Relaxed structures from a DFT study of a Ga vacancy near the interface of HfO2 on GaN(0001)

They can include metastable forms and reference structures, such as a clean host or a free molecule. Learned potentials proposed many of the starting structures, and made any amorphous part.

A periodic cell (Ga74H4Hf36N75O73, net moment 1 μB), relaxed in r2SCAN:
262
Lattice="11.4785 0 0 -0.4415 11.47 0 0.3635 -0.1144 23.3649" pbc="T T T"
N 0.995 10.323 0.044
N 6.711 0.478 0.062
N 5.754 3.511 0.107
N 2.577 4.089 0.136
N 10.244 7.924 0.084
N 0.594 1.759 0.244
N 8.959 2.68 0.171
N 10.957 4.775 0.24
N 4.814 6.495 0.196
N 1.812 7.117 0.244
N 6.97 8.694 0.19
N 4.122 9.415 0.173
N 3.656 1.085 0.308
N 7.984 5.706 0.311
N 9.335 11.009 0.271
Ga 0.519 8.516 0.715
Ga 8.802 9.147 0.653
Ga 2.787 10.694 0.733
Ga 8.481 0.915 0.789
Ga 5.394 1.732 0.83
Ga 7.532 3.866 0.827
Ga 4.361 4.68 0.77
Ga 9.812 6.17 0.847
Ga 5.819 10.129 0.818
Ga 0.124 0.044 0.893
Ga 2.262 2.315 0.932
Ga 10.735 2.995 0.922
Ga 1.229 5.318 0.86
Ga 6.606 6.937 0.954
Ga 3.53 7.72 0.969
N 8.466 0.838 2.749
N 0.506 8.482 2.712
N 8.876 9.219 2.687
N 2.733 10.761 2.729
N 0.071 0.031 2.822
N 5.388 1.629 2.776
N 7.57 3.896 2.794
N 4.448 4.668 2.766
N 1.358 5.396 2.815
N 9.769 6.184 2.807
N 5.817 10.053 2.78
N 2.291 2.351 2.86
N 10.674 3.081 2.867
N 6.661 6.938 2.862
N 3.575 7.717 2.877
Ga 6.709 0.349 3.417
Ga 3.628 1.065 3.405
Ga 8.893 2.607 3.435
Ga 5.792 3.416 3.424
Ga 2.711 4.148 3.446
Ga 11.077 4.887 3.444
Ga 1.79 7.194 3.421
Ga 10.211 7.985 3.374
Ga 7.134 8.748 3.405
Ga 4.056 9.518 3.419
Ga 0.979 10.238 3.397
Ga 9.322 10.988 3.379
Ga 0.519 1.816 3.462
Ga 8.012 5.675 3.457
Ga 4.896 6.425 3.466
N 10.224 7.968 5.348
N 9.338 11.005 5.345
N 6.711 0.318 5.365
N 3.628 1.075 5.354
N 0.52 1.837 5.404
N 8.902 2.602 5.396
N 5.815 3.396 5.388
N 2.739 4.149 5.402
N 11.1 4.895 5.4
N 8.018 5.675 5.414
N 4.934 6.441 5.413
N 1.831 7.194 5.384
N 7.143 8.719 5.373
N 4.064 9.492 5.371
N 0.97 10.249 5.352
Ga 11.547 0.044 5.981
Ga 8.473 0.807 6.014
Ga 5.391 1.59 5.991
Ga 2.298 2.345 5.986
Ga 10.67 3.109 6.031
Ga 7.59 3.885 6.029
Ga 4.503 4.672 6.047
Ga 1.391 5.405 6.006
Ga 9.793 6.189 6.015
Ga 3.607 7.717 6.015
Ga 0.504 8.475 5.989
Ga 8.902 9.232 6.014
Ga 5.829 9.998 6.012
Ga 2.739 10.763 5.988
Ga 6.694 6.952 6.062
N 11.552 0.059 7.932
N 5.411 1.581 7.934
N 2.304 2.353 7.931
N 0.513 8.471 7.943
N 2.74 10.77 7.917
N 8.484 0.79 7.969
N 10.684 3.108 8.004
N 7.618 3.878 7.989
N 4.533 4.697 8.015
N 1.407 5.394 7.965
N 9.811 6.177 7.976
N 3.611 7.712 7.986
N 8.916 9.227 7.974
N 5.843 9.974 7.951
N 6.702 6.936 8.057
Ga 3.638 1.079 8.549
Ga 2.763 4.127 8.544
Ga 1.845 7.195 8.514
Ga 0.976 10.271 8.523
Ga 6.709 0.276 8.602
Ga 0.554 1.82 8.581
Ga 8.912 2.56 8.601
Ga 5.838 3.36 8.572
Ga 11.121 4.902 8.616
Ga 8.065 5.661 8.633
Ga 10.232 7.962 8.617
Ga 4.065 9.505 8.642
Ga 9.376 10.998 8.626
Ga 4.912 6.499 8.718
Ga 7.162 8.739 8.67
O 1.641 7.093 10.394
N 0.98 10.268 10.449
N 6.734 0.258 10.545
N 3.642 1.128 10.471
N 5.861 3.344 10.502
N 2.804 4.134 10.483
N 4.077 9.595 10.5
N 0.582 1.816 10.553
N 8.918 2.516 10.583
N 11.159 4.872 10.616
N 8.166 5.615 10.615
N 10.259 7.958 10.565
N 7.194 8.725 10.638
N 9.416 10.992 10.592
N 5.034 6.448 10.846
Ga 0.567 8.514 11.016
Ga 2.766 10.771 11.039
Ga 5.413 1.541 11.148
Ga 2.36 2.359 11.121
Ga 10.698 3.062 11.081
Ga 7.605 3.832 11.1
Ga 1.494 5.348 11.064
Ga 11.622 0.024 11.217
Ga 8.462 0.689 11.172
Ga 4.546 4.574 11.17
Ga 6.876 6.92 11.213
Ga 5.744 9.947 11.232
Ga 9.894 6.204 11.287
Ga 8.964 9.228 11.338
N 4.581 7.307 11.907
O 0.867 8.498 12.83
O 2.468 11.067 12.822
O 5.328 1.322 12.943
O 10.577 2.766 12.93
O 1.818 5.376 12.91
H 9.019 9.24 12.89
O 2.335 2.577 13.007
O 7.499 3.662 12.972
O 4.658 4.196 12.996
O 0.325 0.031 13.104
O 8.305 0.525 13.119
O 6.844 6.624 13.092
O 5.655 9.936 13.148
O 10.151 6.436 13.178
Hf 5.462 7.983 13.821
Hf 8.804 2.378 13.887
Hf 0.687 6.737 13.909
Hf 0.635 1.865 14.034
Hf 3.965 0.705 14.157
Hf 6.262 4.894 14.193
Hf 1.194 10.084 14.212
Hf 3.059 4.264 14.265
O 4.565 6.008 14.679
Hf 6.945 10.972 14.69
O 7.081 8.87 14.803
O 1.976 0.811 15.121
O 8.973 3.986 15.054
Hf 9.258 6.047 15.105
O 3.002 10.27 15.091
O 11.197 5.545 15.236
O 10.43 1.706 15.345
O 1.383 3.341 15.275
O 2.187 5.949 15.31
O 1.002 8.161 15.26
O 4.008 2.451 15.355
O 5.552 0.247 15.511
O 7.766 1.592 15.554
O 7.289 6.194 15.575
O 4.527 8.36 15.746
O -0.072 10.237 15.761
O 6.136 3.891 15.855
O 8.605 10.635 15.924
O 9.682 7.801 16.17
Hf 3.624 6.802 16.512
Hf 7.869 8.718 16.647
Hf 10.719 0.097 16.715
Hf 5.98 2.062 16.725
Hf 0.92 4.902 16.685
Hf 4.15 10.205 16.755
Hf 2.604 2.046 16.893
Hf 9.24 2.976 16.898
O 6.259 10.03 16.985
O 2.788 4.234 17.054
O 9.125 5.18 17.121
Hf 0.086 8.509 17.051
O 4.987 5.676 17.295
O 0.862 1.294 17.544
O 3.56 0.344 17.624
O 11.099 3.725 17.599
Hf 6.975 5.256 17.588
O 2.119 8.794 17.556
O 0.273 6.478 17.737
O 7.477 3.13 17.75
O 7.109 7.357 17.958
O 9.824 1.363 18.067
O 10.695 10.067 18.148
O 4.362 2.615 18.153
O 6.126 0.736 18.33
O 3.075 6.563 18.596
O 8.225 9.531 18.637
O 4.486 9.539 18.685
Hf 3.87 4.619 18.801
Hf 10.137 5.492 18.904
Hf 6.391 10.409 19.078
Hf 11.517 2.282 19.214
O 1.931 3.226 19.313
O 5.841 4.622 19.276
O 8.18 5.57 19.328
O 10.047 7.511 19.289
Hf 2.852 8.588 19.441
Hf 4.364 0.933 19.605
O 10.011 3.612 19.723
Hf 7.931 7.535 19.852
Hf 9.677 10.388 19.915
O 11.465 0.505 20.243
O 2.492 10.484 20.201
O 8.389 0.064 20.381
O 6.456 8.867 20.449
O 1.41 7.727 20.734
O 5.29 11.334 20.684
O 5.508 2.34 20.766
O 3.864 4.68 20.936
O 4.03 7.723 20.938
O 2.841 1.424 21.025
O 11.305 9.717 21.029
O 9.059 8.791 21.134
Hf 6.201 4.288 21.186
O 1.295 5.154 21.159
O 10.064 5.8 21.183
O 11.636 2.786 21.318
O 7.918 3.239 21.311
O 6.782 6.409 21.316
Hf 10.854 7.722 21.279
Hf 7.108 1.192 21.424
Hf 1.128 11.205 21.398
Hf 2.083 3.342 21.475
Hf 2.679 6.39 21.661
Hf 9.993 3.849 21.758
Hf 5.701 8.02 22.064
H 9.744 10.946 22.62
H 3.98 1.076 22.657
H 8.253 5.795 22.677

A periodic cell (Ga74H4Hf36N75O73, charge +1), relaxed in r2SCAN:
262
Lattice="11.4785 0 0 -0.4415 11.47 0 0.3635 -0.1144 23.3649" pbc="T T T"
N 6.714 0.469 0.072
N 5.756 3.487 0.104
N 2.579 4.075 0.138
N 10.249 7.913 0.082
N 1 10.311 0.059
N 0.602 1.746 0.24
N 8.954 2.663 0.164
N 10.96 4.763 0.233
N 4.822 6.478 0.191
N 6.975 8.685 0.194
N 4.126 9.402 0.178
N 3.661 1.068 0.328
N 7.989 5.692 0.306
N 1.813 7.101 0.25
N 9.342 11 0.281
Ga 0.523 8.503 0.719
Ga 8.808 9.137 0.654
Ga 2.792 10.678 0.746
Ga 8.482 0.899 0.799
Ga 5.396 1.714 0.846
Ga 7.53 3.852 0.822
Ga 4.365 4.66 0.765
Ga 9.816 6.16 0.843
Ga 5.824 10.12 0.822
Ga 0.13 0.032 0.905
Ga 2.268 2.299 0.941
Ga 10.734 2.979 0.912
Ga 1.231 5.302 0.863
Ga 6.612 6.926 0.952
Ga 3.535 7.703 0.968
N 0.508 8.47 2.717
N 8.879 9.207 2.691
N 2.737 10.744 2.743
N 0.078 0.016 2.835
N 8.467 0.822 2.761
N 5.388 1.611 2.793
N 7.571 3.881 2.791
N 4.449 4.65 2.764
N 1.358 5.376 2.816
N 9.772 6.17 2.803
N 5.819 10.041 2.786
N 2.294 2.33 2.871
N 10.675 3.064 2.862
N 6.665 6.927 2.862
N 3.576 7.702 2.878
Ga 6.711 0.334 3.429
Ga 3.63 1.044 3.421
Ga 8.893 2.594 3.435
Ga 5.795 3.401 3.422
Ga 2.712 4.13 3.444
Ga 11.075 4.869 3.439
Ga 8.015 5.66 3.448
Ga 1.787 7.175 3.412
Ga 10.213 7.971 3.371
Ga 7.136 8.738 3.404
Ga 4.061 9.502 3.42
Ga 0.986 10.222 3.409
Ga 9.326 10.976 3.384
Ga 0.52 1.802 3.469
Ga 4.899 6.408 3.456
N 10.223 7.954 5.346
N 6.711 0.302 5.386
N 3.631 1.044 5.382
N 0.522 1.82 5.415
N 8.898 2.589 5.4
N 5.816 3.38 5.388
N 2.736 4.124 5.403
N 11.093 4.875 5.399
N 8.017 5.662 5.407
N 4.935 6.425 5.405
N 1.822 7.17 5.376
N 7.143 8.717 5.378
N 4.069 9.472 5.377
N 0.984 10.231 5.375
N 9.345 10.995 5.353
Ga 11.555 0.025 5.988
Ga 8.478 0.795 6.016
Ga 5.394 1.583 6
Ga 2.301 2.322 5.993
Ga 10.667 3.091 6.03
Ga 7.588 3.875 6.026
Ga 4.5 4.654 6.03
Ga 1.384 5.38 5.996
Ga 9.789 6.175 6.007
Ga 6.698 6.944 6.041
Ga 3.595 7.694 5.984
Ga 0.502 8.453 5.986
Ga 8.907 9.222 6.009
Ga 5.825 9.985 6.024
Ga 2.755 10.73 6.017
N 11.573 0.03 7.946
N 2.317 2.314 7.947
N 0.509 8.446 7.943
N 8.487 0.779 7.98
N 5.411 1.585 7.953
N 10.678 3.081 8.008
N 7.608 3.878 7.993
N 4.521 4.684 7.994
N 1.392 5.357 7.959
N 9.803 6.167 7.971
N 6.705 6.948 8.029
N 3.58 7.676 7.95
N 8.926 9.225 7.971
N 5.823 9.968 7.992
N 2.785 10.703 7.985
Ga 2.759 4.103 8.533
Ga 1.82 7.154 8.501
Ga 0.986 10.231 8.534
Ga 6.71 0.287 8.599
Ga 3.653 1.04 8.558
Ga 0.555 1.798 8.579
Ga 8.899 2.559 8.602
Ga 5.826 3.375 8.578
Ga 11.099 4.88 8.605
Ga 8.052 5.668 8.621
Ga 10.228 7.947 8.615
Ga 4.086 9.389 8.65
Ga 9.387 10.99 8.631
Ga 4.911 6.49 8.653
Ga 7.18 8.743 8.655
O 1.622 7.053 10.386
N 3.676 0.995 10.49
N 5.807 3.435 10.52
N 2.794 4.101 10.478
N 1.02 10.205 10.465
N 6.718 0.307 10.552
N 0.591 1.791 10.553
N 8.883 2.54 10.593
N 11.107 4.855 10.605
N 8.102 5.671 10.609
N 10.252 7.946 10.567
N 7.233 8.78 10.62
N 9.431 11.002 10.601
N 4.923 6.681 10.671
N 4.211 9.234 10.663
Ga 1.443 5.299 11.039
Ga 0.552 8.464 11.04
Ga 2.383 2.297 11.1
Ga 10.689 3.039 11.074
Ga 7.576 3.884 11.1
Ga 4.491 4.744 11.146
Ga 6.782 6.993 11.143
Ga 2.802 10.627 11.083
Ga 0.175 -0.006 11.218
Ga 8.478 0.712 11.18
Ga 5.402 1.61 11.165
Ga 9.853 6.201 11.298
Ga 8.991 9.231 11.348
Ga 5.875 10.019 11.267
N 4.351 7.908 11.519
O 2.551 10.964 12.845
O 10.562 2.731 12.916
O 1.775 5.336 12.878
O 0.875 8.485 12.855
H 9.029 9.25 12.899
O 5.289 1.445 12.957
O 2.317 2.511 12.991
O 7.512 3.816 12.989
O 4.584 4.332 12.975
O 6.672 6.792 12.998
O 0.373 -0.024 13.094
O 8.304 0.576 13.121
O 10.16 6.429 13.179
O 5.658 10.093 13.155
Hf 8.765 2.458 13.867
Hf 0.729 6.724 13.916
Hf 5.441 8.152 13.874
Hf 0.574 1.796 14.048
Hf 3.971 0.708 14.162
Hf 2.97 4.127 14.206
Hf 6.185 5.045 14.151
Hf 1.243 10.049 14.269
O 4.615 6.314 14.59
Hf 6.987 11.058 14.736
O 7.058 8.931 14.811
O 1.97 0.77 15.112
O 9.108 3.971 15.077
Hf 9.29 6.043 15.117
O 3.05 10.294 15.146
O 11.234 5.589 15.241
O 10.431 1.654 15.34
O 3.944 2.471 15.345
O 1.327 3.3 15.258
O 2.261 5.832 15.291
O 1.142 8.115 15.306
O 5.566 0.326 15.515
O 7.319 6.214 15.505
O 7.795 1.63 15.559
O 6.12 3.9 15.721
O 4.573 8.46 15.843
O -0.084 10.169 15.759
O 8.633 10.644 15.919
O 9.686 7.804 16.164
Hf 3.632 6.856 16.463
Hf 10.751 0.079 16.732
Hf 5.95 2.131 16.719
Hf 0.91 4.88 16.688
Hf 7.891 8.749 16.653
Hf 4.219 10.301 16.812
Hf 2.579 2.028 16.925
Hf 9.23 2.951 16.906
O 6.317 10.1 16.992
O 2.701 4.15 17.146
O 9.111 5.19 17.12
Hf 0.099 8.49 17.09
O 4.951 5.628 17.176
O 0.836 1.277 17.544
O 11.087 3.708 17.599
Hf 6.971 5.299 17.567
O 2.048 8.833 17.643
O 3.525 0.368 17.682
O 7.439 3.175 17.72
O 0.281 6.448 17.75
O 7.093 7.377 17.93
O 9.801 1.337 18.065
O 4.395 2.649 18.133
O 10.698 10.057 18.163
O 6.081 0.722 18.288
O 3.112 6.586 18.543
O 8.232 9.531 18.649
O 4.509 9.558 18.7
Hf 3.86 4.65 18.79
Hf 10.132 5.49 18.905
Hf 6.412 10.443 19.104
Hf 11.498 2.269 19.232
O 5.831 4.712 19.249
O 8.171 5.593 19.311
O 10.057 7.518 19.275
O 1.929 3.115 19.352
Hf 2.868 8.606 19.465
Hf 4.376 0.977 19.628
O 9.993 3.606 19.72
Hf 7.934 7.555 19.844
Hf 9.69 10.391 19.931
O 2.516 10.475 20.248
O 11.477 0.498 20.256
O 8.393 0.085 20.391
O 6.458 8.882 20.455
O 5.75 -0.094 20.692
O 5.537 2.375 20.727
O 1.425 7.713 20.742
O 3.883 4.668 20.924
O 4.043 7.691 20.939
O 11.315 9.712 21.038
O 2.876 1.408 21.087
O 1.32 5.131 21.117
O 9.066 8.787 21.134
Hf 6.189 4.326 21.164
O 10.074 5.799 21.165
O 11.611 2.78 21.329
O 7.913 3.275 21.31
O 6.8 6.423 21.313
Hf 10.866 7.719 21.277
Hf 7.123 1.228 21.448
Hf 1.143 11.197 21.425
Hf 2.064 3.311 21.491
Hf 2.687 6.371 21.668
Hf 9.976 3.853 21.76
Hf 5.706 8.021 22.068
H 9.753 10.944 22.631
H 3.978 1.057 22.677
H 8.251 5.788 22.674

A periodic cell (Ga74H4Hf36N75O73, charge +4, net moment 1 μB), relaxed in HSE06:
262
Lattice="11.4785 0 0 -0.4415 11.47 0 0.3635 -0.1144 23.3649" pbc="T T T"
N 8.906 2.633 0.02
N 5.762 3.443 0.046
N 6.717 0.452 0.069
N 0.573 1.653 0.118
N 2.558 4.036 0.135
N 10.938 4.759 0.128
N 4.861 6.431 0.129
N 10.261 7.898 0.062
N 0.985 10.294 0.101
N 7.997 5.67 0.25
N 1.837 7.079 0.238
N 7 8.657 0.202
N 4.157 9.37 0.205
N 3.647 1.024 0.309
N 9.328 10.967 0.288
Ga 4.361 4.612 0.735
Ga 0.537 8.478 0.718
Ga 8.828 9.111 0.679
Ga 2.792 10.636 0.742
Ga 8.479 0.877 0.777
Ga 5.38 1.669 0.827
Ga 10.694 2.944 0.766
Ga 7.535 3.822 0.761
Ga 1.22 5.293 0.82
Ga 9.817 6.145 0.813
Ga 5.842 10.114 0.83
Ga 2.233 2.241 0.885
Ga -0.346 11.449 0.945
Ga 6.631 6.884 0.953
Ga 3.56 7.656 0.953
N 8.462 0.78 2.735
N 7.568 3.825 2.733
N 4.441 4.592 2.732
N 0.5 8.418 2.705
N 8.883 9.157 2.686
N 2.728 10.693 2.733
N 5.37 1.559 2.763
N 2.26 2.271 2.812
N 10.662 3.015 2.752
N 1.339 5.329 2.769
N 9.768 6.12 2.765
N 5.824 9.995 2.779
N -0.382 11.446 2.843
N 6.659 6.868 2.857
N 3.578 7.639 2.867
Ga 6.706 0.296 3.4
Ga 3.607 1.003 3.384
Ga 0.491 1.768 3.438
Ga 8.896 2.547 3.391
Ga 5.798 3.337 3.373
Ga 2.681 4.067 3.378
Ga 11.065 4.806 3.39
Ga 8.022 5.588 3.405
Ga 4.89 6.341 3.435
Ga 1.772 7.118 3.379
Ga 10.21 7.914 3.358
Ga 7.138 8.691 3.372
Ga 4.058 9.455 3.383
Ga 0.971 10.172 3.386
Ga 9.308 10.929 3.378
N 3.606 1 5.345
N 5.81 3.287 5.341
N 2.696 4.048 5.343
N 10.203 7.884 5.332
N 7.144 8.654 5.339
N 4.048 9.422 5.344
N 0.945 10.168 5.34
N 9.323 10.926 5.341
N 6.701 0.239 5.352
N 0.492 1.76 5.387
N 8.891 2.521 5.364
N 11.087 4.805 5.36
N 8.023 5.569 5.367
N 4.915 6.34 5.425
N 1.79 7.102 5.352
Ga 4.46 4.509 5.928
Ga 6.733 6.876 5.924
Ga 3.549 7.653 5.894
Ga 2.704 10.688 5.944
Ga 8.463 0.728 5.989
Ga 5.376 1.493 5.97
Ga 2.266 2.256 5.968
Ga 10.649 3.031 6.008
Ga 7.57 3.785 5.991
Ga 1.371 5.306 5.973
Ga 9.791 6.101 5.976
Ga 0.474 8.398 5.963
Ga 8.901 9.158 5.999
Ga 5.822 9.922 5.958
Ga 11.086 11.434 5.967
N 5.393 1.46 7.937
N 2.278 2.245 7.934
N 4.478 4.524 7.926
N 9.789 6.084 7.948
N 6.711 6.847 7.944
N 3.564 7.611 7.914
N 0.476 8.386 7.925
N 5.821 9.873 7.916
N 2.699 10.659 7.889
N 11.087 11.43 7.933
N 8.466 0.689 7.955
N 10.654 3.02 7.992
N 7.563 3.764 7.971
N 1.395 5.282 7.96
N 8.901 9.14 7.974
Ga 4.92 6.333 8.104
Ga 3.612 0.957 8.51
Ga 8.034 5.552 8.545
Ga 1.785 7.098 8.463
Ga 4.035 9.399 8.467
Ga 0.938 10.171 8.532
Ga 6.714 0.163 8.579
Ga 0.513 1.721 8.559
Ga 8.886 2.458 8.569
Ga 5.786 3.243 8.56
Ga 2.731 4.006 8.562
Ga 11.093 4.812 8.593
Ga 10.207 7.861 8.61
Ga 7.145 8.637 8.595
Ga 9.356 10.916 8.635
O 1.573 7.046 10.335
N 3.633 0.944 10.445
N 4.084 9.619 10.379
N 0.516 1.706 10.544
N 5.765 3.196 10.521
N 2.751 3.964 10.546
N 8.072 5.5 10.5
N 0.937 10.162 10.488
N 6.747 0.071 10.561
N 8.873 2.416 10.552
N 11.124 4.79 10.613
N 10.208 7.842 10.588
N 7.175 8.618 10.563
N 9.39 10.929 10.63
N 4.531 6.582 10.837
Ga 10.649 2.979 11.049
Ga 7.544 3.718 11.012
Ga 5.418 1.327 11.104
Ga 2.286 2.128 11.096
Ga 1.454 5.286 11.067
Ga 0.494 8.414 11.072
Ga 2.673 10.673 11.119
Ga 8.446 0.628 11.264
Ga 9.827 6.058 11.289
Ga 7.207 6.929 11.313
Ga 8.968 9.175 11.325
Ga 5.784 9.78 11.271
Ga 11.147 11.413 11.29
Ga 4.363 3.977 11.525
N 3.936 7.228 11.487
O 2.082 5.707 12.702
O 7.468 3.585 12.848
O 5.426 1.122 12.907
O 10.569 2.823 12.922
O 6.496 6.618 12.904
O 0.776 8.546 12.934
H 8.875 9.173 12.875
O 2.63 10.803 12.935
O 2.483 1.986 12.972
O 5.324 9.246 12.961
O 9.288 6.293 13.06
O 0.405 0.056 13.164
O 8.319 0.642 13.261
O 4.705 4.021 13.283
Hf 8.839 2.507 13.945
Hf 0.69 2.029 14.011
Hf 1.255 6.873 13.977
Hf 3.954 0.856 14.078
Hf 6.504 4.919 14.088
Hf 1.207 10.123 14.325
Hf 5.639 7.951 14.358
O 4.735 6.141 14.536
O 11.288 5.806 14.701
O 1.584 3.654 14.79
O 7.157 9.17 14.912
O 8.486 4.235 15.004
Hf 9.319 6.123 15.035
Hf 7.164 11.264 15.091
Hf 3.709 4.468 15.191
O 2.875 10.753 15.347
O 10.35 2.017 15.36
O 1.541 8.298 15.441
O 2.352 6 15.466
O 7.247 6.454 15.499
O 5.625 0.442 15.555
O 1.34 0.991 15.586
O 3.887 2.326 15.623
O 7.827 1.786 15.74
O 5.768 4.063 15.784
O 11.302 10.046 15.789
O 4.38 8.523 16.006
O 8.772 10.817 16.135
Hf 0.703 4.76 16.297
O 9.677 7.784 16.307
Hf 11.1 0.264 16.727
O 10.043 4.939 16.799
Hf 7.954 8.859 16.763
Hf 4.251 10.487 16.828
Hf 5.876 2.205 16.862
Hf 3.017 7.298 16.893
Hf 9.258 2.983 17.02
O 6.378 10.28 17.034
O 2.592 4.179 17.064
O 4.507 5.764 17.095
Hf 2.428 2.062 17.217
Hf 0.015 8.556 17.244
O 0.241 3.135 17.328
Hf 6.58 5.523 17.458
O 0.595 6.445 17.468
O 7.399 3.521 17.603
O 3.609 0.473 17.841
O 6.814 7.575 17.907
O 2.007 8.884 17.876
O 1.037 0.897 18.113
O 9.894 1.397 18.081
O 4.371 2.785 18.238
O 10.678 10.193 18.183
O 6.142 0.876 18.374
O 8.379 5.923 18.643
Hf 10.332 5.754 18.735
O 8.23 9.534 18.708
Hf 3.67 4.729 18.814
O 4.505 9.765 18.751
O 3.064 6.722 18.904
O 10.582 7.736 19.089
O 5.714 4.954 19.219
Hf 6.43 10.544 19.177
Hf 11.532 2.286 19.265
O 2.011 3.216 19.344
O 10.106 3.809 19.381
Hf 4.363 1.039 19.746
Hf 2.908 8.896 19.712
Hf 7.874 7.602 19.8
Hf 9.718 10.484 19.941
O 8.385 0.153 20.398
O 2.536 10.707 20.446
O 11.336 0.62 20.481
O 6.468 8.93 20.482
O 5.58 2.462 20.73
O 5.792 0.006 20.766
O 9.984 5.959 20.908
O 1.476 7.927 20.894
O 3.855 4.711 20.964
O 4.072 7.875 21.043
O 9.111 8.726 20.982
Hf 6.099 4.387 21.148
O 1.305 5.285 21.058
O 11.276 9.832 21.128
O 2.842 1.573 21.15
O 7.933 3.461 21.178
O 6.873 6.437 21.19
O 11.566 2.966 21.251
Hf 10.934 7.818 21.273
Hf 7.172 1.336 21.494
Hf 2.053 3.449 21.5
Hf 1.484 -0.073 21.595
Hf 9.934 4.018 21.596
Hf 2.709 6.485 21.616
Hf 5.768 8.043 22.115
H 8.216 5.805 22.632
H 9.773 10.905 22.644
H 3.976 1.016 22.662
